We ran PBE on half-Heusler ZrCoSb and found that its electron effective mass is 1.75 m_e.
When a two-dimensional crystal of vanadium disulfide is calculated with HSE06, the electron affinity is 5.72 eV.
We ran PBEsol on rhombohedral InGa₂AlO₆ (R3) (-1.5% biaxial strain in the (0001) plane) and found that its strain normal to the (0001) plane is 1.172 %.
When orthorhombic BaCeNCl₃ (Ima2) (+1.2% biaxial strain in the (001) plane) is calculated with PBE (remark: doubtful), the hole mass (harmonic mean over directions) is 3.161 m_e.
When orthorhombic W₂MoN₃ (Amm2) (+2% biaxial strain in the (001) plane, other dimensions held) is calculated with MACE-MPA-0 (machine-learned potential), the energy relative to the unstrained cell is 25.22 meV/atom and the mean in-plane stress, positive in tension is 19.20 GPa.
We ran r2SCAN on cubic palladium(II) selenide (F-43m) and found that its density of states within about 0.2 eV of the Fermi level is 0.879 states/eV per atom, its mean Fermi velocity is 6.423 10⁵ m/s and its energy relative to the P42/m structure is 275.7 meV/atom.
When monoclinic GaAl₂B₃N₆ (Cm) (-3% uniaxial strain along [100]) is calculated with PBEsol, the volume is 8.1 Å³/atom.
We ran SCAN on orthorhombic lead tetrafluorostannate (C222₁) and found that its computed band gap is 3.47 eV. Experiment gives PbSnF4 (fluorite, Fm-3m) a band gap of 3.5 eV (quenched to room temperature).